Calculated properties

## Al1 Sb1 (F-43m, #216), recoiling Al atom, PKA bonded to 4 Sb, 144-atom supercell, T = 0 K, recoil about 3° off [111] and 3° from the direction to a bonded neighbor, impact parameter 0.1 Å with the Sb atom 2.7 Å ahead, single trajectory at a PKA energy of 13.1 eV
r²SCAN molecular dynamics results
PKA kinetic energy at t = 36.08 fs: 5.83 eV
PKA kinetic energy at t = 54.74 fs: 4.63 eV
PKA kinetic energy at t = 82.19 fs: 2.83 eV
PKA kinetic energy at t = 120.87 fs: 0.67 eV
PKA kinetic energy at t = 184.18 fs: 0.32 eV
PKA kinetic energy at t = 271.84 fs: 0.22 eV

## zinc-blende Si0.5Ge0.5, B–vacancy defect pair (B_{Si}–V_{Si}), ordered alloy, total magnetic moment 1 μB for q = 0 and 2 μB for q = -1
HSE06 + one-dimensional multiphonon theory results
remark: the spin is unsure; from an extrapolated curve; other routes probably dominate; such values missed their lab check badly, and real capture can be far faster
electron-capture cross section of the 0 charge state at 300 K, direct multiphonon process: 4.6e-22 cm²
electron-capture cross section of the 0 charge state at 450 K, direct multiphonon process: 5.9e-20 cm²
nonradiative electron capture coefficient at 300 K, direct multiphonon emission, for a center initially in charge state 0: 9.4e-15 cm³/s
Eσ for electron capture near 300 K, initial charge state q = 0: 0.35 eV

## Al(C2H5)Cl2 adspecies on the Al termination of Ni2Al3(10-11)
rev-vdW-DF2 results
shortest aluminum-aluminum bond from adsorbate to surface: 2.53 angstrom
minimum bond length from adsorbed-species chlorine to surface aluminum: 2.38 angstrom
aluminum–carbon bond length in the adsorbate: 1.97 angstrom
C–C bond length in the adsorbate: 1.54 angstrom
r_max(Al–Cl), adsorbate-internal bonds: 2.37 angstrom

## alpha-quartz SiO2, B–Cu defect pair (B_{Si}–Cu_{i}), overall spin moment 1 μB when the defect charge is +1, 0 μB when it is 0
r²SCAN + one-dimensional multiphonon theory with HSE06 coupling results
remark: depends on where the coupling is taken; such values missed their lab check badly, and real capture can be far faster
direct nonradiative multiphonon hole capture cross section at T = 300 K, initial charge state 0: 8.5e-17 cm²

## wurtzite AlN (P63mc), Sc on Al's site next to interstitial H, charge -1
DFT (r2SCAN) results
remark: such values missed their lab check, which had only other elements
initial-state chemical shift of the Al 2p binding energy with respect to the defect-free host, averaged over 2 atoms located 2.3 Å from the center of the defect: -0.65 eV
initial-state chemical shift of the Al 2p binding energy with respect to the defect-free host, averaged over 2 atoms located 2.7 Å from the center of the defect: -0.44 eV
initial-state chemical shift of the aluminum 2p binding energy for one atom 3.2 Å from the centre of the defect, referenced to the perfect lattice: -0.54 eV
initial-state chemical shift of the aluminum 2p binding energy for one atom 3.5 Å from the centre of the defect, referenced to the perfect lattice: -0.41 eV

## amorphous In-Ga-Zn oxide (In:Ga:Zn = 3:2:1), O atom (bonded to 2 In, 1 Ga and 1 Zn; 3.40 Å from the defect) at an O vacancy with one H 2.4 Å away (charge -1; as H on metal; the missing O was bonded to 1 In, 1 Ga and 2 Zn; the metals nearest to the vacant site are In at 1.7 Å, In at 1.9 Å, Ga at 2.5 Å, In at 2.5 Å and In at 3.4 Å)
DFT (r2SCAN) results
remark: not checked against measurements; a learned potential made the glass; it may ionize in a larger cell; metals trap two of the electrons, and in HSE06 such forms are almost never as stable as charge +1; without the cell's charged background, about 0.2 eV higher per unit of positive charge; with the core hole its sign may differ
initial-state O 1s binding energy relative to the average for oxygen in the defect-free film: 0.20 eV
O 1s binding energy shift without final-state effects, relative to the same atom in the absence of the defect: 0.05 eV

## the aqueous equilibrium [Au(C3H4N2)(H2O)]⁺ + C3H4N2 ⇌ [Au(C3H4N2)2]⁺ + H2O, ligand, in any protonation state: imidazole
ωB97M-V/C-PCM//B3LYP-D4 with no outer waters results
remark: the same calculation in ωB97M-V/SMD missed its lab check
common logarithm of the equilibrium binding constant at 25 °C: 12.9

## interstitial O near the interface of amorphous HfO2 on amorphous Al2O3, 1.9 Å into the amorphous Al2O3 from interface 1, bonded to 1 Al + 2 Hf at charge +2, bonded to 2 Al + 1 Hf at charge -2
HISS results
remark: one site in one model; a metastable level in HSE06; the defect moves or rebonds away from this site; its depth differs with its charge; the same calculation in HSE06 missed its lab check
Fermi level above the amorphous HfO2 VBM at which charge states 0 and -1 have equal formation energy: 3.74 eV

## reaction Rh(Me-amd)(CO)2* → Rh(Me-amd)(CO)* + CO* on Rh(111) precovered with 10.2 O per nm², 1.57 nm² cell, Me-amd: N,N'-dimethylacetamidinate
rev-vdW-DF2 results
remark: this method missed its lab check on clean surfaces' barriers
activation energy from the adsorbed reactant: 0.28 eV
ETS relative to the gas-phase reactant: -1.51 eV
ΔETS relative to the clean surface (gas-phase reference for both): 1.85 eV

## WSi2 thermal ALD with alternating W(CO)6 and Si2H6 pulses, W(CO)6 first, on Si-terminated tetragonal WSi2(112), doses: 10 Pa for 2 s then 100 Pa for 10 s, with 5 s purges
a mean-field microkinetic model on rev-vdW-DF2 (worse than guessing on published processes) results
remark: this model missed its lab check; growth from the precursor alone may be false; the model has no sink for the precursor's carbon, so any that stays limits growth; saturation is unsure, as dense layers rebuild the surface; unlimited, CVD-like growth from an endless supply of gas; not yet steady
net GPC (Si, 400 °C): 29 atoms/nm²
net GPC (W, 400 °C): 14 atoms/nm²

## monoclinic HfO2 (P21/c, #14), C–W defect pair (C_{O}–W_{Hf}), global-minimum configuration found for each charge state
DD-r²SCAN results
remark: not checked against measurements
lowest eigenvalue of the elastic dipole tensor in charge state 0 (positive for lattice expansion): -3.1 eV
second-largest principal component of the elastic dipole tensor for charge state 0 (positive if the defect expands the lattice): -2.0 eV
maximum eigenvalue of the elastic dipole tensor Pij for q = 0 (positive = expansive): 2.6 eV

## zinc-blende InP (F-43m, #216), Sn–vacancy defect pair (Sn_{In}–V_{P}), charge +1, spin 1/2, about Cs symmetry, nucleus: P with 3 In at 2.57 Å and 1 Sn at 2.61 Å, 4.83 Å from the atom with the most spin
hybrid DFT (HSE06) results
remark: this charge is never the stable one; the isotropic part lacks core polarization
³¹P Fermi contact hyperfine constant: 71.3 MHz
axial hyperfine parameter b of phosphorus-31 (with A∥ = a + 2b): 8.66 MHz

## the gas-phase reaction BF3(py) → BF3 + pyridine, py: pyridine
ωB97M-V//PBE0-D3(BJ) results
remark: this method missed its lab check
Gibbs energy change on reaction at 500 K and 1 bar: 19 kJ/mol
Gibbs energy change on reaction at 700 K and 1 bar: -13 kJ/mol

## (Sc, Mo) co-doped monoclinic ZrO2 (P21/c) with 12.5% Sc and 6.25% Mo on the cation sites, zero external stress, random alloy modelled by one Zr26Sc4Mo2O64 SQS
DFT (LDA) results
remark: not checked against measurements
relative energy (polar Pca2_1 phase = 0): -46.6 meV per formula unit

## rutile GeO2 (P42/mnm), Se on O's site
DFT (r2SCAN) results
unpaired electron count at charge +4: 0.0
unpaired electron count at charge +2: 0.0
unpaired electron count at charge +1: 1
unpaired electron count at charge 0: 0.0

## a-In-Zn-O (cation ratio In:Zn = 5:1), In atom (bonded to 6 O; 3.73 Å from the defect) at an O vacancy holding two H (charge 0; as two H on metals; the missing O was bonded to 3 In; nearest metals In at 1.8 Å, In at 2.3 Å, In at 2.4 Å, In at 3.1 Å and In at 3.3 Å)
LAK on r²SCAN geometries results
remark: such values missed their lab check, which had only other elements; a learned potential made the glass
C_Q(¹¹⁵In): 131 MHz

## OOH adsorbed on Ru(0001) already carrying 11.8 O adatoms per square nanometre, supercell area of 1.02 nm²
RPBE//rev-vdW-DF2 results
remark: the same calculation in rev-vdW-DF2 missed its lab check on clean surfaces; an adsorbed state may be short-lived; a bond is so stretched that an adsorbate may be little more than its pieces; includes a transfer of charge that depends on the cell, and is probably overstated
E_ads − E_ads(clean surface), positive if weaker: 0.92 eV

## elementary step N2O* → NO* + N* on the Ir(111) surface precovered by 2.5 Me-amd nm⁻², 1.61 nm² cell, Me-amd: N,N'-dimethylacetamidinate
rev-vdW-DF2 results
remark: not checked against measurements
reaction energy with each species adsorbed separately: -1.12 eV

## first transition state in the aqueous oxidation of the Si-H bond of SiH(SiH3)F-H (a cluster model of silicon) by H2O2, 3 further explicit waters, etchant at 1 mol/L, multistep oxidation; at this point: Si-O forms and H transfer
B3LYP-D4/C-PCM results
internuclear distance of the scissile Si–H bond to the leaving group: 1.487 angstrom
magnitude of the unstable-mode frequency: 363 cm⁻¹
incipient Si–O bond length: 1.996 angstrom
entering group–reaction centre–leaving group angle: 80 deg

## diamond(111), with one H on each top C atom, ordered monolayer of the alkene C8H8 (C-H* + R-CH=CH2 → C-CH2CH2R*, R = phenyl), 5.21 molecules per nm², 2 per cell
r²SCAN+rVV10 on rev-vdW-DF2 geometries results
remark: not checked against measurements
ΔE_rxn per molecule (vs uncoated surface + gas, negative if favourable): -0.35 eV

## amorphous Ga-Zn oxide (Ga:Zn = 1:5), Zn atom (bonded to 4 O; 3.31 Å from the defect) at an O vacancy holding one H (charge -1; as H on metal; the missing O was bonded to 1 Ga and 3 Zn; nearest metals Ga at 1.7 Å, Zn at 1.8 Å, Zn at 2.3 Å, Zn at 2.6 Å and Zn at 3.1 Å)
DFT (r2SCAN) results
remark: such values missed their lab check; a learned potential made the glass; it may ionize in a larger cell; metals trap two of the electrons, and in HSE06 such forms are almost never as stable as charge +1
⁶⁷Zn quadrupole coupling C_Q (eQV_zz/h): 14.9 MHz
quadrupole asymmetry parameter η: 0.77

## AlF2I on Al-terminated ZrAl3(110) with the ZrAl₃-type (D0₂₃) structure
rev-vdW-DF2 results
adsorption zero-point energy difference, adsorbed minus free state: 0.01 eV
Bader charge on the adsorbate (net): -1.26 e
ΔΦ (after minus before adsorption) at one adsorbate per 1.47 nm²: 0.31 eV
top harmonic vibrational frequency of the adsorbed species: 494 cm⁻¹

## TiN (Fm-3m), ordered alloy with B on 1 of 8 N sites, neutral Ti8N7B cell of symmetry Fm-3m
DFT (PBEsol) results
average cell edge a reduced to the host unit cell: 4.233 angstrom

## reaction Si2H6* → 2 SiH3* on Si-terminated tetragonal MoSi2(112) precovered with 2.4 (CH3)3CN per nm², supercell area of 1.65 nm²
rev-vdW-DF2 results
remark: not checked against measurements
reaction energy with each species adsorbed separately: -0.68 eV

## NH2/NH-terminated β-Si3N4(0001) (6.0 NH2 nm⁻², 6.0 NH nm⁻²), band of the scissor of NH2 bonded to Si (mixed with the scissor of NH2 bonded to Hf; one mode per cell) at the reacting site before the step N-Hf(NH2)(NMe2)2* + NH3 → N-Hf(NH2)2(NMe2)* + HNMe2 (earlier: Hf(NMe2)4 binds at N-H and loses NMe2 as HNMe2, then NH3 replaces the grafted group's NMe2 with NH2, releasing HNMe2), 1.5 nm² surface cell
DFT (PBEsol) results
remark: such values missed their lab check in r2SCAN+rVV10
vibrational frequency in the harmonic approximation: 1459 cm⁻¹

## monoclinic (P21/c) ZrO2 with S on 1.56% of the anion sites, stress-free, Zr32O63S cell
r²SCAN+rVV10 results
remark: not checked against measurements
relative energy (polar Pca2_1 phase = 0): -38.0 meV per formula unit

## ordered In0.25Al0.75As (P-43m, #215), interstitial F atom (F_{i}), ordered alloy
r²SCAN with HSE06 band edges results
remark: a lower state may be missing
ε(+/-) − Ev: 0.25 eV
Ec − ε(+/-): 1.90 eV

## CuI on Al-terminated theta-phase CuAl2(001) with a preadsorbed copper density of 21.9 × 10¹⁴ atoms/cm², supercell area of 1.46 nm²
rev-vdW-DF2 results
remark: the surface itself rearranges; the layer rearranges into a lower form than its reference; an adsorbed state may be short-lived; it may split as it lands; the layer has a lower arrangement that the search missed; the layer is metastable
shortest copper-copper bond from adsorbate to surface: 2.42 angstrom
minimum bond length from adsorbed-species copper to surface aluminum: 2.70 angstrom
minimum bond length from adsorbed-species iodine to surface copper: 2.66 angstrom
copper–iodine bond length in the adsorbate: 2.69 angstrom

## clean GaAs(110), strained by +3.0% in its plane, reaction AsH3(g) → AsH2* + H* (dissociative adsorption; AsH2 goes to the Ga atom and H to the As atom) at two bonded surface atoms (bare Ga and bare As), 1.44 nm² cell
rev-vdW-DF2//r²SCAN+rVV10 results
remark: r2SCAN+rVV10 missed its lab check on barriers
barrier height referenced to the adsorbed state: 1.08 eV
transition-state energy relative to the separated reactants: 0.57 eV
barrier for the reverse reaction: 1.22 eV

## non-crystalline In2O3, O atom (bonded to 4 In at 2.17 to 2.32 Å), pristine, quenched model 5
LAK on r²SCAN geometries results
remark: such values missed their lab check; a learned potential made the glass
C_Q(¹⁷O): 1.78 MHz

## interstitial hydrogen near the interface between HfO2 and Ge(001), interface 1 (upper (001) face of Ge, against HfO2), 3.9 Å deep in Ge, 1 bonded Ge neighbours when charged +1, 1 when charged -1
hybrid DFT (HSE06) results
remark: one site in one model; its depth differs with its charge
integrated spin density in charge state +1: 0.00 μ_B
d(H–Ge), shortest bond of the H atom, q = +1: 1.556 angstrom
intrinsic atomic orbital (IAO) partial charge of H in charge state +1: -0.04 e

## a single In adatom on monolayer 1T-PtSe2
transition-state theory on rev-vdW-DF2 with r²SCAN+rVV10's prefactor results
remark: the same calculation in r2SCAN+rVV10 missed its lab check on barriers; only a scale, as the barrier is under 3 kT
hopping rate per path in the easiest direction at 250 °C: 8.7e+10 s⁻¹
hopping rate per path in the easiest direction at 400 °C: 1.7e+11 s⁻¹